First-principles data

formula; symmetry; system; theory; result
Sr8CrHf7N16; C2/m; -; r²SCANh; computed energy band gap 0.00 eV
BiPd6Zn; P4/mmm; -; r2SCAN meta-GGA; atomic volume 15.9 Å³/atom
M'-YTaO4; P2/c; (010) surface; r²SCAN+rVV10; "E_vac − E_CBM (semilocal DFT) 3.36 eV; IE (semilocal DFT) 7.92 eV"
In3Y2(211); P4/mbm; -; r2SCAN meta-GGA; specific surface energy 0.95 J m⁻²
ordered Mg0.5Hg0.5O; R-3m; -; r²SCAN+rVV10; B0 112 GPa
N10PbSi7; Pc; -; r2SCAN meta-GGA; E_form -1.10 eV atom⁻¹
Ga2VO4; Imma; -; r²SCAN+rVV10; atomic volume 10.3 Å³/atom
Fe4Ir(321); I4/m; -; r2SCAN meta-GGA; specific surface energy 2.78 J m⁻²